Computed values

rev-vdW-DF2 gives solid Ga2(C10H22N2O2)(Me)4 (C10H22N2O2 has SMILES CC(C)(C)N([O-])CCN([O-])C(C)(C)C) (molecular crystal, space group C2/c, 2 formula units per primitive cell) a shortest non-bonded Ga...C distance between molecules of 3.77 angstrom.
rev-vdW-DF2 predicts that solid Ga(dmap)2(Me) (molecular crystal, space group P-1, 2 formula units per primitive cell) has a shortest non-bonded Ga...C distance between molecules of 4.27 angstrom.